Calculated properties

PBEsol ΔSCF on r2SCAN+rVV10 geometries predicts that a Co atom (in C4CoO4; bonded to 4 C, and to Si of the surface; Co-C 1.76 to 1.83 Å, Co-surface Si 2.46 Å) of reacted Co2(CO)8 (split into 2 × C4CoO4 (on Co and Si)) on CoSi<sub>2</sub>(111) (bare, Si-Co-Si termination) (surface coverage 0.91 nm⁻²) (remark: its lab check passed, but had no case like this; other products may be lower; less sure for a transition metal in a compound) has a ΔBE(Co 2p3/2) vs. the substrate peak of 1.64 eV.

RPBE ΔSCF on r2SCAN+rVV10 geometries predicts that a surface Co atom (bonded to 9 Co, and to O of the adsorbate; 0.2 Å above the adsorbate-free surface's top heavy atom) beside intact adsorbed HCOOH on clean Co(0001) surface (surface coverage 1.19 nm⁻²) (remark: about the mean of a spin-split line) has a ΔBE(Co 2p3/2) vs. the substrate peak of -0.14 eV.